| compound | case | functional | remark | common logarithm of the fraction of sites occupied by the intact molecule at equilibrium at 250 °C, disregarding reactions |
|---|---|---|---|---|
| clean (0001) surface of ruthenium | (cyclopentadienyl)tris(dimethylamido)hafnium adsorbed on a full inhibitor layer of 1,3-dimethylimidazol-2-ylidene (bound by IMe → C5H7N2* + ½ H2; 3.8 per nm²), less one molecule per cell,, at a gas pressure of 10 Pa, in a 1.57 nm² simulation cell | transition-state theory on r2SCAN+rVV10 | not checked against measurements; with estimated vibrations | -5.0 |
| clean (110) surface of tungsten | tetrakis(dimethylamido)zirconium adsorbed on a full inhibitor layer of bis(dimethylamino)dimethylsilane (bound by SiMe2(NMe2)2 → SiC4H12N* + C2H6N*; 1.3 per nm²), at a gas pressure of 10 Pa, in a 1.48 nm² simulation cell | transition-state theory on optB88-vdW//r2SCAN+rVV10 | not checked against measurements; with estimated vibrations | -6.6 |